* SeSnSr3 (space group Pm-3m, cubic): DFT-r2SCAN bulk modulus 31 GPa
* BiP2Sc3 (space group P63/mmc, hexagonal): PET-OMat-S (machine-learned potential) bulk modulus 78 GPa
* CuGaSiTe4 (space group I-4), on the lattice of CuInSiTe4: MACE-MPA-0 (machine-learned potential) bulk modulus 21 GPa
* ordered Rb3OCl0.5Br0.5 (space group Cmmm, orthorhombic): DFT-PBEsol bulk modulus 19 GPa
* Sr6CSeCl6 (space group P4/mmm): WC bulk modulus 38 GPa
* AgAlBaF6 (space group P312, trigonal): DFT-PBEsol bulk modulus 57 GPa
* GaN5Sc2Y2 (space group R-3m, rhombohedral): DFT-r2SCAN bulk modulus 192 GPa
* Co3SiTe4 (space group I-42m, tetragonal): PET-OMat-S (machine-learned potential) bulk modulus 22 GPa
* CaGeZn (space group P63/mmc, hexagonal): PET-OMAD-S (machine-learned potential) bulk modulus 53 GPa
* As3Ca2Cr (space group P-1, triclinic): MACE-MPA-0 (machine-learned potential) bulk modulus 34 GPa
* Ca3STe2 (space group P-3m1, trigonal): AM05 bulk modulus 44 GPa
* Au3V (space group Pm-3m, cubic): DFT-HSE06 bulk modulus 131 GPa
* Al3Pt5 (space group Pbam, orthorhombic): DFT-r2SCAN bulk modulus 221 GPa
* BiEu3Na3Sb2 (space group P-62m, hexagonal): PET-OMat-S (machine-learned potential) bulk modulus 29 GPa
* In5Ir2 (space group C2/c, monoclinic): DFT-PBEsol bulk modulus 107 GPa
* Ag2CuFeO8P2 (space group P-4, tetragonal): PET-OMat-S (machine-learned potential) (remark: doubtful: it relaxed to a cell whose proportions differ from the given one's by over 8%) bulk modulus 53 GPa